Within r²SCAN, the (11$\bar{2}$0) face of ZrSnO$_{3}$ (R3m) is found to have an ionization potential of 4.86 eV.

Within r2SCAN+rVV10, the (010) face of Mg$_{4}$HgCd$_{2}$ZnSb$_{16}$ (I222) is found to have an ionization potential of 4.79 eV.